First-principles data

| compound | space group | system | functional | remark | result |
|---|---|---|---|---|---|
| NiPdGe | P2_1/m | - | r2SCAN | - | calculated energy gap 0.00 eV |
| InPd6Gd2 | P-3m1 | - | PBEsol | - | DOS within ~0.4 eV of EF 0.452 states/eV per atom; near-EF spin polarization -16.76 %; Voigt–Reuss–Hill shear modulus 24.57 GPa; Young's modulus E in the Hill approximation 69.00 GPa; elastic constant C11 193.1 GPa; elastic constant C12 87.72 GPa |
| Bi2MgO6 | P4_2/mnm | Hf atom occupying a Bi lattice site, 1/8 substitution | r2SCAN | doubtful | doped-site bond distance d_avg, averaged over the 6 nearest neighbours 2.086 Å |
| WV4 | R-3m | - | r2SCAN | - | DOS within ~0.2 eV of EF 1.404 states/eV per atom |
| AlIn3P3As | Cm | neutral antisite In on the P sublattice (site 1 of 2), periodic cell with 32 atoms | HSEsol | doubtful: the moment doesn't fit the electron count, so bands are partly filled on this k-mesh | calculated width of the largest electronic gap close to EF 0.214 eV; calculated E_gap (HOMO-LUMO) 0.000 eV; net magnetic moment of the simulation cell (spin only) 1 Bohr magnetons; largest local spin magnetic moment μ_spin 0.129 Bohr magnetons |
| AlAu | I4/mcm | (110) facet, t_film = 12.3 Å | HSE06 | doubtful | DOS within ~0.2 eV of EF 0.273 states/eV per atom |
| ZnPbSeTe | P3m1 | sheet, 3 ML | LDA | doubtful | E_vac − E_CBM 4.85 eV |
| galena (lead sulfide) | Fm-3m | Pd atom occupying a Pb lattice site, 1/16 substitution | SG4 | - | calculated E_gap (HOMO-LUMO) 0.000 eV |
| UCu5 | F-43m | neutral Cu vacancy (16-fold site), 24-atom cell | PBEsol | doubtful: the cells may be in different spin or electronic states, so their differences needn't come from the stated change | net magnetic moment of the simulation cell (spin only) 6.328 Bohr magnetons |
| ordered Mg0.5Zn0.5S | Pmc2_1 | - | r2SCAN | - | calculated energy gap 3.32 eV |
| Mg2Cd2STe3 | Cm | (010) surface, 11.1 Å film | r2SCAN | - | γ_surf 0.34 J/m^2 |
| LiNaPo | P4/nmm | neutral antisite Na on the Li sublattice, supercell size: 24 atoms, reference: pure elements | PBEsol | - | defect formation enthalpy ΔHf 0.50 eV |
| Rh3WMg2 | P4/mmm | Sn atom occupying a Mg lattice site, 1/8 substitution | vdW-DF3-opt1 | doubtful: it includes the strain energy of another functional's geometry | substitution energy E_sub -0.63 eV |
| Mo2STe3 | P-6m2 | W substituting for Mo (site 1 of 3), 1 in 12 | B3LYP | - | calculated width of the largest electronic gap close to EF 0.439 eV; calculated E_gap (HOMO-LUMO) 0.439 eV |
| La3Ag2NiSn3 | P-62m | - | SevenNet-l3i5 (machine-learned potential) | - | volume 25.5 A^3/atom |
| Hf5CN4 | C2/m | (110) facet, t_film = 9.1 Å | LDA | - | DOS within ~0.2 eV of EF 0.333 states/eV per atom |
| Sn2OFBr | Cmme | (110) facet, t_film = 5.1 Å | HISS | - | E_vac − E_CBM 2.30 eV |
| Co4Rh3Ru5 | P3m1 | Cu atom occupying a Co lattice site (next to 6 Co, 3 Rh and 3 Ru), 25% Cu-doped | LDA (VWN) | - | DOS within ~0.4 eV of EF 1.054 states/eV per atom; near-EF spin polarization -7.11 %; net magnetic moment of the simulation cell (spin only) 4.33 Bohr magnetons; largest local spin magnetic moment μ_spin 1.656 Bohr magnetons |
| GaZn2Au | - | (110) film, around 7 Å in thickness | LDA | - | DOS within ~0.2 eV of EF 0.267 states/eV per atom |
| GaAgSeS | Pc | - | rev-vdW-DF2 | doubtful: it includes the strain energy of another functional's geometry | formation enthalpy -0.48 eV atom⁻¹ |
| Bi2Zr6Mg | P-62m | (10-10) facet, t_film = 20.2 Å | PBEsol | - | γ_surf 1.50 J/m^2 |
| ScLuLa2O6 | P3m1 | (11-20) facet, t_film = 3.7 Å | r2SCAN | - | calculated energy gap 3.12 eV |
| ordered SnS1.5Se0.5 | C2 | Te atom occupying a S lattice site (site 2 of 2), 1/18 substitution | HSE06 | doubtful: it includes the strain energy of another functional's geometry | substitution energy E_sub 0.41 eV |
| Au4In2Sb | P21/m | neutral Au vacancy (8-fold site), 28-atom cell, from the pure elements | SevenNet-l3i5 (machine-learned potential) | - | defect formation enthalpy ΔHf 0.46 eV |
| silver tetraiodozincate | Pmn2_1 | Li atom occupying a Zn lattice site, 1/4 substitution | SevenNet-0 (machine-learned potential) | - | substitution energy E_sub -0.74 eV |
| Al3Pd4Ti | R-3m | (11-20) facet, t_film = 8.7 Å | HSE12 | doubtful: it includes the strain energy of another functional's geometry | γ_surf 1.46 J/m^2 |
| In4Pd4Mg5 | I4/m | (101) facet, t_film = 9.9 Å | SevenNet-0 (machine-learned potential) | - | γ_surf 0.72 J/m^2 |
| CuPd14Ta | P4/mmm | - | PBEsol | - | DOS within ~0.4 eV of EF 1.042 states/eV per atom |
| AgCu2Al4 | R-3m | Zn substituting for Al (next to 12 Al), 1 in 16 | LDA | - | DOS within ~0.4 eV of EF 0.275 states/eV per atom |
| Y3LaTe4 | Cmmm | neutral Te vacancy defect (next to 1 La and 5 Y), supercell size: 48 atoms, reference: pure elements | HSE06 | doubtful: it includes the strain energy of another functional's geometry | defect formation enthalpy ΔHf 3.41 eV |
| Nb5Te4 | I4/m | Rh atom occupying a Nb lattice site (12-fold site), 1/15 substitution | r2SCAN | doubtful: the cells may differ in a second way, such as a distortion that only some of them made, so their differences needn't come from the stated change | substitution energy E_sub -0.74 eV |
| MgK2GeS4 | I-42m | (100) facet, t_film = 3.8 Å | WC | - | E_vac − E_CBM 3.11 eV |